First-principles data

With r²SCAN + dilute-defect thermodynamics, we obtain for a Hf interstitial (Hf_i) in hafnium disilicide (HfSi2) (space group No. 63) (most favourable hollow-site position identified, excluding dumbbell configurations) (remark: not checked against measurements) an E_f^eff (300 °C, stoichiometric) of 6.37 eV, an effective formation energy at 300 °C with 0.2 at.% excess Hf of 5.11 eV and an effective formation energy at 300 °C with 0.2 at.% excess Si of 7.00 eV. With RPBE + dilute-defect thermodynamics, we obtain for a Ti interstitial (Ti_i) in titanium disilicide (TiSi2) (space group No. 63) (most favourable hollow-site position identified, excluding dumbbell configurations) (remark: not checked against measurements) an E_f^eff (300 °C, stoichiometric) of 5.30 eV, an effective formation energy at 300 °C with 0.2 at.% excess Si of 6.11 eV and an effective formation energy at 300 °C with 0.2 at.% excess Ti of 3.78 eV. With RPBE + dilute-defect thermodynamics, we obtain for Pt vacancy in Pt2Si (space group I4/mmm) (remark: the same calculation in r2SCAN missed its lab check on diffusion in compounds) an E_f^eff (300 °C, stoichiometric) of 1.05 eV, an effective formation energy at 300 °C with 0.2 at.% excess Pt of 1.57 eV and an effective formation energy at 300 °C with 0.2 at.% excess Si of 0.16 eV. Calculations on Si on the Rh site (Si_Rh) in rhodium silicide Rh2Si (space group No. 62) (Wyckoff site of multiplicity 4 (.m.), energetically most favorable such form identified) with PBEsol + dilute-defect thermodynamics (remark: not checked against measurements) yield an E_f^eff (300 °C, stoichiometric) of 2.64 eV, an effective formation energy at 300 °C with 0.2 at.% excess Rh of 4.18 eV and an effective formation energy at 300 °C with 0.2 at.% excess Si of 0.02 eV. With RPBE + dilute-defect thermodynamics, we obtain for a Ni interstitial (Ni_i) in trinickel silicide (Ni3Si) (space group No. 221) (two Ni atoms sharing one Ni site, pair axis roughly ∥ ⟨100⟩) (remark: not checked against measurements; uses lower magnetic states in which it wasn't relaxed) an E_f^eff (300 °C, stoichiometric) of 3.06 eV, an effective formation energy at 300 °C with 0.2 at.% excess Ni of 2.80 eV and an effective formation energy at 300 °C with 0.2 at.% excess Si of 3.32 eV. With r²SCAN + dilute-defect thermodynamics, we obtain for a Ni interstitial (Ni_i) in Al-Ni compound Al3Ni (space group No. 62) (most favourable hollow-site position identified, excluding dumbbell configurations) (remark: not checked against measurements) an E_f^eff (300 °C, stoichiometric) of 1.17 eV, an effective formation energy at 300 °C with 0.2 at.% excess Al of 2.29 eV and an effective formation energy at 300 °C with 0.2 at.% excess Ni of 0.33 eV. With PBEsol + dilute-defect thermodynamics, we obtain for Si on the Pd site (Si_Pd) in dipalladium silicide (Pd2Si) (space group No. 189) (3-fold Wyckoff position with m2m site symmetry, lowest form of this kind found) (remark: not checked against measurements; the crystal distorts easily, so it may depend on the cell) an E_f^eff (300 °C, stoichiometric) of 2.10 eV, an effective formation energy at 300 °C with 0.2 at.% excess Pd of 3.87 eV and an effective formation energy at 300 °C with 0.2 at.% excess Si of 0.90 eV. With RPBE + dilute-defect thermodynamics, we obtain for Al vacancy in Cu2Al3 (space group P-3m1) (site of multiplicity 2 and symmetry 3m.) (remark: the same calculation in r2SCAN missed its lab check on diffusion in compounds) an E_f^eff (300 °C, stoichiometric) of 0.58 eV, an effective formation energy at 300 °C with 0.2 at.% excess Al of 0.59 eV and an effective formation energy at 300 °C with 0.2 at.% excess Cu of 0.58 eV. Calculations on a vacancy on the Al sublattice (V_Al) in Al-Ti compound Al2Ti (space group No. 65) (2-fold mmm site, lowest form of this kind found, setting with a < b) with RPBE + dilute-defect thermodynamics (remark: the same calculation in r2SCAN missed its lab check on diffusion in compounds) yield an E_f^eff (300 °C, stoichiometric) of 1.58 eV, an effective formation energy at 300 °C with 0.2 at.% excess Al of 1.94 eV and an effective formation energy at 300 °C with 0.2 at.% excess Ti of 1.23 eV. With PBEsol + dilute-defect thermodynamics, we obtain for a vacancy on the Si sublattice (V_Si) in ditantalum silicide (Ta2Si) (space group No. 140) (remark: the same calculation in r2SCAN missed its lab check on diffusion in compounds) an E_f^eff (300 °C, stoichiometric) of 2.51 eV, an effective formation energy at 300 °C with 0.2 at.% excess Si of 4.18 eV and an effective formation energy at 300 °C with 0.2 at.% excess Ta of 0.31 eV. Calculations on a vacancy on the Li sublattice (V_Li) in Al-Li compound Al3Li (space group No. 221) with PBEsol + dilute-defect thermodynamics (remark: the same calculation in r2SCAN missed its lab check on diffusion in compounds) yield an E_f^eff (300 °C, stoichiometric) of 0.66 eV, an effective formation energy at 300 °C with 0.2 at.% excess Al of 0.62 eV and an effective formation energy at 300 °C with 0.2 at.% excess Li of 0.71 eV. Calculations on a vacancy on the Ni sublattice (V_Ni) in Ni-Al compound Ni5Al3 (space group No. 65) (site multiplicity 4, site symmetry 2mm, a < b) with RPBE + dilute-defect thermodynamics (remark: the same calculation in r2SCAN missed its lab check on diffusion in compounds) yield an E_f^eff (300 °C, stoichiometric) of 0.94 eV, an effective formation energy at 300 °C with 0.2 at.% excess Al of 0.78 eV and an effective formation energy at 300 °C with 0.2 at.% excess Ni of 1.09 eV. Calculations on Re on the Al site (Re_Al) in Al-Re compound Al6Re (space group No. 63) (Wyckoff position of multiplicity 8, site symmetry m..) with RPBE + dilute-defect thermodynamics (remark: not checked against measurements) yield an E_f^eff (300 °C, stoichiometric) of 1.84 eV, an effective formation energy at 300 °C with 0.2 at.% excess Al of 3.01 eV and an effective formation energy at 300 °C with 0.2 at.% excess Re of 0.00 eV. With PBEsol + dilute-defect thermodynamics, we obtain for an Y interstitial (Y_i) in Al-Y compound Al3Y (space group No. 194) (Y–Al dumbbell centred on an Al lattice site, axis close to ⟨1-10⟩) (remark: not checked against measurements) an E_f^eff (300 °C, stoichiometric) of 4.63 eV, an effective formation energy at 300 °C with 0.2 at.% excess Al of 5.83 eV and an effective formation energy at 300 °C with 0.2 at.% excess Y of 2.76 eV. With r²SCAN + dilute-defect thermodynamics, we obtain for Ru on Si's site paired with interstitial Si in Ru2Si (space group Pnma) (lowest such form found) (remark: not checked against measurements) an E_f^eff (300 °C, stoichiometric) of 3.54 eV, an effective formation energy at 300 °C with 0.2 at.% excess Ru of 3.19 eV and an effective formation energy at 300 °C with 0.2 at.% excess Si of 3.90 eV. With RPBE + dilute-defect thermodynamics, we obtain for a vacancy on the Rh sublattice (V_Rh) in rhodium monosilicide (RhSi) (space group No. 198) (remark: the same calculation in r2SCAN missed its lab check on diffusion in compounds) an E_f^eff (300 °C, stoichiometric) of 1.02 eV, an effective formation energy at 300 °C with 0.2 at.% excess Rh of 2.02 eV and an effective formation energy at 300 °C with 0.2 at.% excess Si of 0.00 eV. With r²SCAN + dilute-defect thermodynamics, we obtain for a vacancy on the Ca sublattice (V_Ca) in calcium disilicide (CaSi2) (space group No. 166) (remark: this method missed its lab check on diffusion in compounds) an E_f^eff (300 °C, stoichiometric) of 0.99 eV, an effective formation energy at 300 °C with 0.2 at.% excess Ca of 2.96 eV and an effective formation energy at 300 °C with 0.2 at.% excess Si of 0.00 eV. Calculations on a vacancy on the Al sublattice (V_Al) in Cu-Al compound CuAl (space group No. 12) (Wyckoff site of multiplicity 2 (2/m), cell setting with β = 125°) with RPBE + dilute-defect thermodynamics (remark: the same calculation in r2SCAN missed its lab check on diffusion in compounds) yield an E_f^eff (300 °C, stoichiometric) of 0.81 eV, an effective formation energy at 300 °C with 0.2 at.% excess Al of 1.07 eV and an effective formation energy at 300 °C with 0.2 at.% excess Cu of 0.64 eV. With PBEsol + dilute-defect thermodynamics, we obtain for antisite–interstitial pair (Zr_Al + Al_i) in Zr-Al compound Zr4Al3 (space group No. 191) (lowest-energy configuration found) (remark: not checked against measurements) an E_f^eff (300 °C, stoichiometric) of 4.66 eV, an effective formation energy at 300 °C with 0.2 at.% excess Al of 5.27 eV and an effective formation energy at 300 °C with 0.2 at.% excess Zr of 4.06 eV. With PBEsol + dilute-defect thermodynamics, we obtain for antisite–interstitial pair (Al_Cu + Cu_i) in Cu-Al compound Cu3Al (space group No. 59) (energetically most favorable such geometry found, axes chosen so that a < b) (remark: not checked against measurements) an E_f^eff (300 °C, stoichiometric) of 3.44 eV, an effective formation energy at 300 °C with 0.2 at.% excess Al of 3.15 eV and an effective formation energy at 300 °C with 0.2 at.% excess Cu of 3.72 eV. Calculations on Nb vacancy in NbSi2 (space group P6222) with RPBE + dilute-defect thermodynamics (remark: the same calculation in r2SCAN missed its lab check on diffusion in compounds) yield an E_f^eff (300 °C, stoichiometric) of 2.21 eV, an effective formation energy at 300 °C with 0.2 at.% excess Nb of 4.38 eV and an effective formation energy at 300 °C with 0.2 at.% excess Si of 0.15 eV. Calculations on a vacancy on the Pt sublattice (V_Pt) in Pt-Al compound PtAl (space group No. 198) with PBEsol + dilute-defect thermodynamics (remark: the same calculation in r2SCAN missed its lab check on diffusion in compounds) yield an E_f^eff (300 °C, stoichiometric) of 1.56 eV, an effective formation energy at 300 °C with 0.2 at.% excess Al of 0.41 eV and an effective formation energy at 300 °C with 0.2 at.% excess Pt of 2.33 eV. Calculations on a vacancy on the Ti sublattice (V_Ti) in titanium monosilicide (TiSi) (space group No. 62) with r²SCAN + dilute-defect thermodynamics (remark: this method missed its lab check on diffusion in compounds; uses lower magnetic states in which it wasn't relaxed) yield an E_f^eff (300 °C, stoichiometric) of 2.31 eV, an effective formation energy at 300 °C with 0.2 at.% excess Si of 0.47 eV and an effective formation energy at 300 °C with 0.2 at.% excess Ti of 4.00 eV. Calculations on interstitial Al in ZrAl (space group Cmcm) (in an open site, not as a dumbbell, lowest such form found) with RPBE + dilute-defect thermodynamics (remark: not checked against measurements) yield an E_f^eff (300 °C, stoichiometric) of 2.52 eV, an effective formation energy at 300 °C with 0.2 at.% excess Al of 1.91 eV and an effective formation energy at 300 °C with 0.2 at.% excess Zr of 3.12 eV.